MgSc2Hf (space group P4/mmm), neutral Mg-on-Sc antisite, 48-atom cell, from the pure elements; PET-MAD-S 1.6 (machine-learned potential); ΔEf: 0.11 eV
ZrAuCu₄ (space group F4̄3m, no. 216), neutral copper-on-zirconium antisite defect, 24-site supercell, all Δμ = 0 relative to the elemental phases; vdW-DF2; ΔEf: 1.75 eV
Ag5In3 (space group P3m1), neutral Ag vacancy (site 2 of 5), 32-atom cell, Ag-rich; PET-OMAD-S (machine-learned potential); ΔEf: 0.78 eV
Sn₅Ge₆Si₅ (space group P3m1, no. 156), neutral vacant germanium site (site 1 of 6), 64-site supercell, all Δμ = 0 relative to the elemental phases; r²SCAN+D3(BJ); ΔEf: 3.28 eV
Zr₄Co₇Ge₆ (space group Im3̄m, no. 229), neutral vacant cobalt site (4-fold site), 34-site supercell, all Δμ = 0 relative to the elemental phases; HSE06 (remark: doubtful: it includes the strain energy of another functional's geometry); ΔEf: 1.23 eV
V6IrAl (space group Pm-3), neutral Ir vacancy, 32-atom cell, from the pure elements; rSCAN (remark: doubtful: it includes the strain energy of another functional's geometry); ΔEf: 5.65 eV
ZrTi₃C₂S₂ (space group P3m1, no. 156), neutral vacant zirconium site, 32-site supercell, all Δμ = 0 relative to the elemental phases; rev-vdW-DF2 (remark: doubtful: it includes the strain energy of another functional's geometry); ΔEf: 4.72 eV
Mg5PtZn4 (space group P4/mmm), neutral Zn vacancy (8-fold site), 40-atom cell, from the pure elements; PET-OMat-S (machine-learned potential) (remark: doubtful: it relaxed to a cell whose proportions differ from the given one's by over 8%); ΔEf: 0.34 eV
Ba4SSe3 (space group R-3m), neutral Ba vacancy (next to 3 S and 3 Se), 32-atom cell, from the pure elements; LDA (remark: doubtful: it includes the strain energy of another functional's geometry); ΔEf: 7.57 eV
Hf₃N (space group P6₃22, no. 182), neutral vacant nitrogen site, supercell of 24 atoms, under hafnium-rich conditions; LDA+SOC (remark: doubtful: it includes the strain energy of another functional's geometry); ΔEf: 0.47 eV
Ba₂Au₅Ge₃ (space group P4̄m2, no. 115), neutral vacant barium site, 30-site supercell, all Δμ = 0 relative to the elemental phases; r²SCAN; ΔEf: 3.99 eV
sodium alanate (space group I4₁/a, no. 88), neutral vacant hydrogen site, 60-site supercell, all Δμ = 0 relative to the elemental phases; HSE06 (remark: doubtful: it includes the strain energy of another functional's geometry); ΔEf: 1.41 eV
NbCoNiAl (space group F-43m), neutral Nb vacancy, 32-atom cell, from the pure elements; HSE06 (remark: doubtful: it includes the strain energy of another functional's geometry); ΔEf: 2.46 eV
GaAl7N4P4 (space group Cm), neutral N vacancy (site 1 of 4), 48-atom cell, from the pure elements; r²SCAN; ΔEf: 4.33 eV
Au₁₂Cu₃Zn (space group P4/mmm, no. 123), neutral vacant copper site (site 2 of 2), 32-site supercell, all Δμ = 0 relative to the elemental phases; PET-OMAD-S (machine-learned potential); ΔEf: 0.43 eV
SrScSb (space group P4/nmm), neutral Sr interstitial, 24-atom cell, from the pure elements; HSE06 (remark: doubtful: it includes the strain energy of another functional's geometry); ΔEf: 3.51 eV